* Si_N-doped cubic BN (F-43m) at 3.12% N-site occupancy (2.7×10^21 cm^-3), periodic array of neutral dopants, at the undoped r2SCAN lattice, site symmetry 3m, no spin-orbit coupling: HSE06 on r2SCAN geometries (remark: not checked against measurements; another form is close in energy, and other methods may prefer it) theoretical mean energy of the lowest minority-spin impurity band in the gap above the valence band edge 1.97 eV, theoretical onset of the lowest minority-spin impurity band in the gap relative to E_VBM 1.76 eV, theoretical top of the lowest minority-spin impurity band in the gap above the valence band edge 2.23 eV, degree of occupation of the lowest minority-spin impurity band in the forbidden gap 100 %, share on Si of the lowest minority-spin impurity band in the gap 27 %, site-projected weight on the neighbors of Si (lowest in-gap impurity band, minority spin) 33 %